First-principles data

Crystal	Symmetry	Case	Method	Remark	Result
α-cristobalite SiO<sub>2</sub>(101) with a surface Si–CH<sub>3</sub> density of 4.9 nm⁻²	-	N atom (in C2H6N; bonded to 2 C, and to C of the surface) of reacted Sn(NMe2)4 (split into C7H21N3Sn (with CH3 from the slab, with no bond to the surface) and C2H6N (on Si)), θ = 0.61 nm⁻²	PBEsol ΔSCF on r²SCAN+rVV10 geometries	its lab check passed, but had no case like this; other products may be lower	binding energy E<sub>b</sub> of the nitrogen 1s level with respect to the vacuum level of the surface without adsorbates (calibrated to one measured line) 404.94 eV
IGZO	P2/m	vanadium atom occupying a Ga lattice site, cations ordered, energetically most favourable configuration at each charge	DD-r²SCAN	the supercell may bias an open shell's anisotropy; not checked against measurements	formation energy shift per percent of tensile biaxial (001) strain, q = +1, at E<sub>F</sub> = E<sub>V</sub> 78 meV/%; strain derivative of the defect formation energy under uniaxial tension along [100], charge state +1, Fermi level at the VBM 12 meV/%